r2SCAN+rVV10//rev-vdW-DF2 run on reaction SiH3CH3* → CH3* + SiH3* on Si-terminated tetragonal WSi2(112) precovered with 4.8 CH3 per nm², 1.24 nm² surface supercell (remark: the same calculation in rev-vdW-DF2 missed its lab check on clean surfaces' barriers; the surface itself rearranges; the layer rearranges into a higher form than its reference, and a lower one may exist; DFT didn't follow the whole path; further bonds break past the saddle) finished: Ea from the adsorbed reactant = 1.74 eV, reverse activation barrier from the separately adsorbed products = 0.96 eV, saddle-point energy with respect to the gaseous reactant = 1.51 eV, coverage-induced shift of the transition-state energy from its clean-surface value, both relative to the gas phase = 0.64 eV
optB88-vdW//rev-vdW-DF2 run on elementary step CH2* + * → CH* + H* on Ir(100) (remark: the same calculation in rev-vdW-DF2 missed its lab check) finished: Ea from the adsorbed reactant = 0.41 eV
RPBE//rev-vdW-DF2 run on the reaction Mo(C6H6)(CO)3* → Mo(C6H6)(CO)2* + CO* on Mo(110) precovered with 9.1 CO per nm², 1.75 nm² cell (remark: the barrier may be too high, as the path starts above the reactants' lowest state) finished: Ea from the adsorbed reactant = 1.98 eV, coverage-induced shift of the transition-state energy from its clean-surface value, both relative to the gas phase = 3.03 eV
r2SCAN+rVV10//rev-vdW-DF2 run on the reaction Rh(C2H4)2(acac)* → Rh(C2H4)2* + acac* on Rh(211) precovered with 7.9 NH per nm², 1.78 nm² cell, acac: acetylacetonate (remark: the same calculation in rev-vdW-DF2 missed its lab check on clean surfaces' barriers; the slab's lower magnetic state isn't used) finished: Ea from the adsorbed reactant = 1.91 eV, saddle-point energy with respect to the gaseous reactant = 0.34 eV
RPBE//rev-vdW-DF2 run on reaction Cu(P(CH3)3)(Cp)* → Cu(cyclo[CCHCHCHCH])(P(CH3)3)* + H* on Al/Cu-terminated η2-CuAl(001) (axes b < c < a) finished: Ea from the adsorbed reactant = 1.03 eV, saddle-point energy with respect to the gaseous reactant = 0.66 eV
optB88-vdW//rev-vdW-DF2 run on the reaction SiClF3* → SiF3* + Cl* on Co/Si-terminated CoSi2(110) (remark: the same calculation in rev-vdW-DF2 missed its lab check) finished: Ea from the adsorbed reactant = 0.58 eV, saddle-point energy with respect to the gaseous reactant = 0.20 eV
optB88-vdW//rev-vdW-DF2 run on reaction N2H4* → 2 NH2* on Ru(10-15) precovered with 2.2 tmm per nm², 1.35 nm² cell, tmm: trimethylenemethane (remark: the same calculation in rev-vdW-DF2 missed its lab check on clean surfaces' barriers; the layer rearranges into a lower form than its reference; the layer has a lower arrangement that the search missed; counts from the reactant's rearranged layer; the search may have missed a lower arrangement of the layer) finished: Ea from the adsorbed reactant = 0.46 eV
r2SCAN+rVV10//rev-vdW-DF2 run on surface reaction SiH3Cl(a) → SiH3(a) + Cl(a) on the Si termination of Mo3Si(110) in the presence of 8.9 preadsorbed Si atoms per nm², 1.35 nm² surface supercell (remark: the same calculation in rev-vdW-DF2 missed its lab check on clean surfaces' barriers) finished: Ea from the adsorbed reactant = 0.45 eV, reverse activation barrier from the separately adsorbed products = 1.53 eV, saddle-point energy with respect to the gaseous reactant = 0.06 eV
rev-vdW-DF2 run on reaction Ni(acac)2* → Ni(acac)* + acac* on Al/Ni-terminated NiAl(110) precovered with 3.0 C2H5 per nm², 1.64 nm² cell, acac: acetylacetonate (remark: this method missed its lab check on clean surfaces' barriers; the path may rise further; only an estimate, as no saddle converged) finished: Ea from the adsorbed reactant = 0.37 eV, saddle-point energy with respect to the gaseous reactant = -1.51 eV
r2SCAN+rVV10//rev-vdW-DF2 run on reaction Hf(NH2)(Cp)* → Hf(NH2)* + (Cp)* on Hf/N-terminated HfN(100) (remark: the same calculation in rev-vdW-DF2 missed its lab check; the saddle has no imaginary mode on a rigid slab; close to its periodic image, so may depend on the cell's size; DFT didn't follow the whole path) finished: Ea from the adsorbed reactant = 1.76 eV
optB88-vdW//rev-vdW-DF2 run on reaction Ta((CH3)3CN)(HN(CH3)2)(N(CH3)2)(NH2)* → Ta((CH3)3CN)(N(CH3)2)(NH2)* + HN(CH3)2* on N-terminated ε-TaN(10-11) (remark: the same calculation in rev-vdW-DF2 missed its lab check) finished: Ea from the adsorbed reactant = 0.59 eV
rev-vdW-DF2 run on reaction SiHCl3* → SiHCl2* + Cl* on Ni-terminated δ-Ni2Si(100) (axes b < a < c) precovered with 5.7 Cl per nm², 1.05 nm² surface supercell (remark: this method missed its lab check on clean surfaces' barriers; the barrier may be too high, as the path starts above the reactants' lowest state) finished: Ea from the adsorbed reactant = 0.81 eV, saddle-point energy with respect to the gaseous reactant = -0.11 eV, coverage-induced shift of the transition-state energy from its clean-surface value, both relative to the gas phase = 1.20 eV
rev-vdW-DF2 run on reaction Ru(acac)3* → Ru(CH3C(O)CC(CH3)O)(acac)2* + H* on Al-terminated RuAl(100) precovered with 1.9 CH3CH(CH2)CH3 per nm², 1.61 nm² cell, acac: acetylacetonate (remark: this method missed its lab check on clean surfaces' barriers) finished: Ea from the adsorbed reactant = 2.27 eV, coverage-induced shift of the transition-state energy from its clean-surface value, both relative to the gas phase = 0.11 eV
optB88-vdW//rev-vdW-DF2 run on reaction Ti(CH3)Cp2* → TiCp2* + CH3* on Si-terminated TiSi(210) (axes b < c < a) (remark: the same calculation in rev-vdW-DF2 missed its lab check; the surface itself rearranges; only an estimate, as no saddle converged) finished: Ea from the adsorbed reactant = 0.84 eV
optB88-vdW//rev-vdW-DF2 run on dissociation of Ti(cyclo[CCHCHCHCHCH])(C6H6)* into Ti(C6H6)* and cyclo[CCHCHCHCHCH]* on Si/Ti-terminated Ti5Si3(0001) (remark: the same calculation in rev-vdW-DF2 missed its lab check; the program warned about an electronic state; a much lower path may exist) finished: Ea from the adsorbed reactant = 1.33 eV
optB88-vdW//rev-vdW-DF2 run on reaction AlH3(N(CH3)3)* → AlH2(N(CH3)3)* + H* on Al-terminated Al3Ti(110) precovered with 15.0 F per nm², 1.4 nm² surface supercell (remark: the same calculation in rev-vdW-DF2 missed its lab check on clean surfaces' barriers; the surface itself rearranges; the layer rearranges into a lower form than its reference; an adsorbed state may be short-lived; it may split as it lands; the layer has a lower arrangement that the search missed; the barrier may be far too high, as the path may not begin at the reactant's lowest pose; counts from the reactant's rearranged layer; the top may be too high, as its layer is in a higher form than the reactant's; may include a further rebuilding of the surface) finished: Ea from the adsorbed reactant = 1.01 eV
optB88-vdW//rev-vdW-DF2 run on the reaction (Cp)* → cyclo[CCHCHCHCH]* + H* on Si-terminated Mo5Si3(110) (remark: the same calculation in rev-vdW-DF2 missed its lab check) finished: Ea from the adsorbed reactant = 0.78 eV
r2SCAN+rVV10//rev-vdW-DF2 run on reaction Ti(C6H6)2* → Ti(C6H6)* + C6H6* on Si-terminated C54-TiSi2(111) precovered with 8.8 Si per nm², 1.82 nm² surface supercell (remark: the same calculation in rev-vdW-DF2 missed its lab check on clean surfaces' barriers; the search may have missed a lower arrangement of the layer; DFT didn't follow the whole path) finished: Ea from the adsorbed reactant = 0.84 eV, saddle-point energy with respect to the gaseous reactant = -1.41 eV
RPBE//rev-vdW-DF2 run on fragmentation of adsorbed SiH3CH3 into adsorbed SiH2CH3 and one hydrogen adatom on the Si-terminated (112) face of tetragonal MoSi2 with silicon predeposited at an areal density of 16.9 atoms/nm², 1.24 nm² surface supercell (remark: the surface itself rearranges; the layer rearranges into a lower form than its reference; the layer has a lower arrangement that the search missed; counts from the reactant's rearranged layer; the reactant is unbound in this method, so this means little) finished: Ea from the adsorbed reactant = 0.48 eV
RPBE//rev-vdW-DF2 run on the reaction SiH3N(CH3)2* → SiH2N(CH3)2* + H* on Ru/Si-terminated CsCl-type RuSi(110) precovered with 4.1 N(CH3)2 per nm², 0.97 nm² cell (remark: the surface itself rearranges; the layer rearranges into a higher form than its reference, and a lower one may exist; a pose with a barely broken bond is lower; an adsorbed state may be short-lived; an earlier saddle may be higher; the reactant is unbound in this method, so this means little; the top lies below the separated reactants or products) finished: Ea from the adsorbed reactant = -0.07 eV
r2SCAN+rVV10//rev-vdW-DF2 run on elementary step AlHF* + * → AlF* + H* on Pt(111) (remark: the same calculation in rev-vdW-DF2 missed its lab check; the saddle is mainly another motion than the bond's breaking) finished: Ea from the adsorbed reactant = 0.07 eV
RPBE//rev-vdW-DF2 run on CNH2* → CNH* + H* step on a θ-CuAl2(101) slab with mixed Al/Cu termination finished: Ea from the adsorbed reactant = 1.04 eV
rev-vdW-DF2 run on Si3H8* dissociation to SiH3SiHSiH3* + H* on the (111) face of Si-terminated NiSi2 carrying 1.7 PF3 per nm², 1.15 nm² surface supercell (remark: this method missed its lab check on clean surfaces' barriers) finished: Ea from the adsorbed reactant = 0.61 eV, saddle-point energy with respect to the gaseous reactant = -0.01 eV
RPBE//rev-vdW-DF2 run on reaction SiH3N(CH3)2* → SiH2N(CH3)2* + H* on Si-terminated IrSi(011) (axes b < a < c) precovered with 3.8 N(CH3)2 per nm², 1.57 nm² surface supercell (remark: the layer rearranges into a higher form than its reference, and a lower one may exist; it may split as it lands; the reactant is unbound in this method, so this means little) finished: Ea from the adsorbed reactant = 0.34 eV
RPBE//rev-vdW-DF2 run on reaction Al(CH3CH(CH2)CH3)2(CH3O)* → Al(CH3CH(CH2)CH3)2* + CH3O* on Al-terminated D023-ZrAl3(110) finished: Ea from the adsorbed reactant = 0.62 eV, saddle-point energy with respect to the gaseous reactant = -0.02 eV
RPBE//rev-vdW-DF2 run on decomposition of surface-bound TaF5 to surface-bound TaF4 and F on Si-terminated TaSi2(10-12) bearing an F precoverage of 15.7 per nm², 1.53 nm² surface supercell (remark: the surface itself rearranges; the layer rearranges into a lower form than its reference; an adsorbed state may be short-lived; it may split as it lands; the layer has a lower arrangement that the search missed; counts from the reactant's rearranged layer; the search may have missed a lower arrangement of the layer; may include a further rebuilding of the surface; the reactant is unbound in this method, so this means little) finished: Ea from the adsorbed reactant = 0.57 eV
RPBE//rev-vdW-DF2 run on H-loss step SiHBr2* → SiBr2* + H* on the ScSi(010) slab (Sc/Si-terminated, bulk cell edges c < a < b) (remark: an adsorbate has partly split; only an estimate, as no saddle converged) finished: Ea from the adsorbed reactant = 0.39 eV
r2SCAN+rVV10//rev-vdW-DF2 run on reaction SiH3CH3* → CH3* + SiH3* on Si-terminated MnP-type RhSi(011) (axes b < a < c) precovered with 10.1 F per nm², 1.58 nm² surface supercell (remark: the same calculation in rev-vdW-DF2 missed its lab check on clean surfaces' barriers; the surface itself rearranges; the layer rearranges into a lower form than its reference; the layer has a lower arrangement that the search missed; the saddle has no imaginary mode on a rigid slab; counts from the reactant's rearranged layer; the top may be too high, as its layer is in a higher form than the reactant's; may include a further rebuilding of the surface) finished: Ea from the adsorbed reactant = 1.73 eV
r2SCAN+rVV10//rev-vdW-DF2 run on elementary step CHCCHC* → CCHCC* + H* on the Si-terminated (210) surface of HfSi (cell with b < c < a) (remark: the same calculation in rev-vdW-DF2 missed its lab check) finished: Ea from the adsorbed reactant = 1.28 eV
rev-vdW-DF2 run on dissociation of adsorbed Si2H6 into 2 SiH3* on Si-terminated NbSi2(10-12) precovered with 3.9 N(CH3)2 nm⁻², 1.53 nm² surface supercell (remark: this method missed its lab check on clean surfaces' barriers; the layer rearranges into a higher form than its reference, and a lower one may exist; an adsorbed state may be short-lived; an earlier saddle may be higher) finished: Ea from the adsorbed reactant = 0.15 eV
r2SCAN+rVV10//rev-vdW-DF2 run on reaction Co(CO)4* → Co(CO)3* + CO* on the Co/Si termination of CoSi(100) precovered by H at 12.8 per nm², 1.17 nm² surface supercell (remark: the same calculation in rev-vdW-DF2 missed its lab check on clean surfaces' barriers; the layer rearranges into a higher form than its reference, and a lower one may exist; it may split as it lands; the slab's lower magnetic state isn't used; further bonds break past the saddle) finished: Ea from the adsorbed reactant = 0.43 eV
rev-vdW-DF2 run on the reaction SiCl4* → SiCl3* + Cl* on Si-terminated PtSi(011) (axes b < a < c) precovered with 17.7 Pt per nm², 1.58 nm² cell (remark: this method missed its lab check on clean surfaces' barriers; the saddle is mainly another motion than the bond's breaking) finished: Ea from the adsorbed reactant = 0.21 eV, saddle-point energy with respect to the gaseous reactant = -0.41 eV